DFT results

We ran HSE on a complex of N replacing O and Ga replacing Mg in MgO (Fm$\bar{3}$m) (charge -1, spin 1/2, about C4v symmetry, nucleus: Mg with 1 N at 2.08 Å and 5 O at 2.12 to 2.13 Å, 3.98 Å from the atom with the most spin) (remark: this charge is never the stable one; the isotropic part lacks core polarization) and found that its principal ²⁵Mg hyperfine value (smallest in size) is -7.92 MHz, its principal ²⁵Mg hyperfine value (middle in size) is -7.92 MHz and its principal ²⁵Mg hyperfine value (largest in size) is -8.92 MHz.